First-principles data

[Zn(NH₂OH)(OH)(H₂O)₄]+ in water (octahedral, singlet, ligand bound by 1 amine N, protonated at O on N; ligand, in any protonation state: hydroxylamine) was studied in ωB97M-V/SMD//B3LYP-D4 with no outer waters, where its intrinsic atomic orbital charge on Zn equals 1.55 e, its intrinsic atomic orbital charge on the NH2OH ligand equals -0.05 e, its mean intrinsic atomic orbital charge per water ligand equals 0.06 e, its intrinsic atomic orbital charge on the hydroxide ligand equals -0.73 e and its intrinsic atomic orbital charge on the most positive H equals 0.430 e.
Within ωB97M-V/SMD//B3LYP-D4 with no outer waters, [Zn(NO₃)(H₂O)₅]+ in water (octahedral, singlet, ligand bound by 1 O; ligand, in any protonation state: nitrate) is found to have an intrinsic atomic orbital charge on Zn of 1.57 e, an intrinsic atomic orbital charge on the NO3 ligand of -0.86 e, a mean intrinsic atomic orbital charge per water ligand of 0.06 e and an intrinsic atomic orbital charge on the most positive H of 0.436 e.
aqueous [Zn(C6H5O2)(H2O)4]⁺ (octahedral, singlet, ligand bound by 1 phenolic O and 1 phenolic OH, protonated at coordinated phenolic O; ligand, in any protonation state: catecholate) was studied in ωB97M-V/SMD//B3LYP-D4 with no outer waters, where its intrinsic atomic orbital charge on Zn equals 1.56 e, its intrinsic atomic orbital charge on the catecholate ligand equals -0.82 e, its mean intrinsic atomic orbital charge per water ligand equals 0.06 e and its intrinsic atomic orbital charge on the most positive H equals 0.436 e.
the neutral complex [ZnF(OH)(H₂O)₃] in water (singlet trigonal-bipyramidal complex) was studied in ωB97M-V/SMD//B3LYP-D4 with no outer waters, where its intrinsic atomic orbital charge on Zn equals 1.56 e, its intrinsic atomic orbital charge on the F ligand equals -0.88 e, its intrinsic atomic orbital charge on the hydroxide ligand equals -0.84 e, its mean intrinsic atomic orbital charge per water ligand equals 0.05 e and its intrinsic atomic orbital charge on the most positive H equals 0.433 e.
[Zn(C₂H₈N₂)(OH)(H₂O)₂]+ in water (distorted trigonal bipyramidal, singlet, ligand bound by 2 amine N; ligand, in any protonation state: ethylenediamine) was studied in ωB97M-V/SMD//B3LYP-D4 with no outer waters, where its intrinsic atomic orbital charge on Zn equals 1.52 e, its intrinsic atomic orbital charge on the ethylenediamine ligand equals 0.21 e, its mean intrinsic atomic orbital charge per water ligand equals 0.05 e, its intrinsic atomic orbital charge on the hydroxide ligand equals -0.84 e and its intrinsic atomic orbital charge on the most positive H equals 0.434 e.
Within ωB97M-V/SMD//B3LYP-D4 with no outer waters, [Zn(C₆H₅O₃)(H₂O)₄]+ in water (octahedral, singlet, ligand bound by 1 carbonyl O and 1 phenolic O; ligand, in any protonation state: maltolate) is found to have an intrinsic atomic orbital charge on Zn of 1.56 e, an intrinsic atomic orbital charge on the maltolate ligand of -0.80 e, a mean intrinsic atomic orbital charge per water ligand of 0.06 e and an intrinsic atomic orbital charge on the most positive H of 0.434 e.
Within ωB97M-V/SMD//B3LYP-D4 with no outer waters, aqueous [Zn(C7H6N2)(H2O)5]²⁺ (octahedral, singlet, ligand bound by 1 ring N, protonated at ring N; ligand, in any protonation state: benzimidazole) is found to have an intrinsic atomic orbital charge on Zn of 1.56 e, an intrinsic atomic orbital charge on the benzimidazole ligand of 0.12 e, a mean intrinsic atomic orbital charge per water ligand of 0.06 e and an intrinsic atomic orbital charge on the most positive H of 0.433 e.
the [Zn(C₂H₄O₇P₂)(H₂O)₃]²⁻ anion in water (distorted trigonal bipyramidal, singlet, ligand bound by 2 phosphoryl O, protonated at alcohol O; ligand, in any protonation state: 1-hydroxyethane-1,1-diphosphonate) was studied in ωB97M-V/SMD//B3LYP-D4 with no outer waters, where its intrinsic atomic orbital charge on Zn equals 1.56 e, its intrinsic atomic orbital charge on the 1-hydroxyethane-1,1-diphosphonate ligand equals -3.53 e, its mean intrinsic atomic orbital charge per water ligand equals -0.01 e and its intrinsic atomic orbital charge on the most positive H equals 0.438 e.
aqueous [Zn(C6H4O2)2]²⁻ (distorted tetrahedral, singlet, ligand bound by 4 phenolic O; ligand, in any protonation state: catecholate) was studied in ωB97M-V/SMD//B3LYP-D4 with no outer waters, where its intrinsic atomic orbital charge on Zn equals 1.53 e and its mean intrinsic atomic orbital charge per catecholate ligand equals -1.77 e.
aqueous [Zn(C3H4N2)(OH)(H2O)3]⁺ (trigonal bipyramidal, singlet, ligand bound by 1 ring N, protonated at ring N; ligand, in any protonation state: pyrazole) was studied in ωB97M-V/SMD//B3LYP-D4 with no outer waters, where its intrinsic atomic orbital charge on Zn equals 1.54 e, its intrinsic atomic orbital charge on the pyrazole ligand equals 0.10 e, its intrinsic atomic orbital charge on the hydroxide ligand equals -0.83 e, its mean intrinsic atomic orbital charge per water ligand equals 0.06 e and its intrinsic atomic orbital charge on the most positive H equals 0.438 e.